r²SCAN predicts that orthorhombic Eu2Si5N8 [Pmn2_1, orthorhombic] has a mean Bader atomic volume of europium of 19.1 Å³, a mean Bader atomic volume of silicon of 3.2 Å³ and a mean Bader atomic volume of nitrogen of 15.9 Å³.
HSE06 predicts that tetragonal Ba2OF2 [P4_2/mcm, tetragonal] has a theoretical band gap of 3.61 eV.
HSE06 gives LiGaP2Se6 [P-31c] a theoretical band gap of 1.82 eV.
r²SCAN predicts that tetragonal intermetallic MgAg9Zn2 [P4/mmm, tetragonal] has an Ag 4d electron count per atom (filled states) of 9.9, a centroid of the occupied Ag 4d PDOS (E_F = 0) of -5.06 eV, a Zn 3d electron count per atom (filled states) of 10 and a centroid of the occupied Zn 3d PDOS (E_F = 0) of -7.70 eV.